Computed values

Crystal, Method, Distance to the nearest Pt atom (at its lowest site) [Å], Height above the clean surface's outermost atom (at its lowest site) [Å], Bader charge (at its lowest site) [e], Magnitude of its Hirshfeld spin moment (at its lowest site) [μB]
individual Al atom on the (100) surface of Pt, r2SCAN+rVV10, 2.41, 1.34, 1.87, 0.00